scalar-relativistic ωB97M-V predicts that the Na–W pair (neutral atoms, isolated) (state: lowest found, energy reference: free atoms) (remark: not checked against measurements) has an interatomic potential at 0.6 Å of 644.8 eV, an interatomic potential at 0.7 Å of 368.9 eV and an interatomic potential at 0.8 Å of 224.5 eV.

scalar-relativistic PBE0 gives the Be–In pair (neutral atoms, isolated) (state: lowest found, energy reference: free atoms) (remark: not checked against measurements) an interatomic potential at 0.4 Å of 793.7 eV, an interatomic potential at 0.45 Å of 583.4 eV, an interatomic potential at 0.5 Å of 441.9 eV, an interatomic potential at 0.6 Å of 266.5 eV, an interatomic potential at 0.7 Å of 160.9 eV and an interatomic potential at 0.8 Å of 98.51 eV.